Calculations on La on the Y site (La$_{\mathrm{Y}}$) in rhombohedral MgYSc$_{2}$Zn$_{4}$ [R-3m, no. 166] (14.3% La doping) with hybrid DFT (HSE06) yield a density of electronic states g(E) within roughly 0.4 eV on either side of the Fermi level of 0.508 states/eV per atom.
Calculations on Br on the Te site (Br$_{\mathrm{Te}}$) (site 4 of 4) in a sheet of ZrTiSe$_{2}$Te$_{2}$ (substituted fraction x = 1/12) with r2SCAN+D3(BJ) (remark: doubtful) yield a density of electronic states g(E) within roughly 0.4 eV on either side of the Fermi level of 0.434 states/eV per atom.